{"formula": "LaPuN2I", "sg": "P21/m, No. 11", "xc": "r2SCAN meta-GGA", "mean Bader basin volume (La) [Å³]": 22.1, "mean Bader basin volume (Pu) [Å³]": 20.6, "mean Bader basin volume (N) [Å³]": 15.7, "mean Bader basin volume (I) [Å³]": 48.1}